Simulation summary

r²SCAN gives a Zn atom (bonded to 4 O; 2.51 Å from the defect) at interstitial H (charge +1; as a hydroxyl; nearest metals Ga at 2.5 Å, Zn at 2.5 Å, Zn at 2.7 Å, Ga at 2.8 Å and Ga at 3.0 Å) in InGaZnO₄ in the amorphous phase (remark: not checked against measurements; a learned potential made the glass; includes a lasting rearrangement of the glass; without the cell's charged background, about 0.2 eV higher per unit of positive charge; with the core hole its sign may differ) a Zn 1s BE shift (initial state only) vs. mean Zn BE of the defect-free film of -0.03 eV and a ΔEB(Zn 1s, initial state) with respect to the same site in the defect-free cell of 0.28 eV.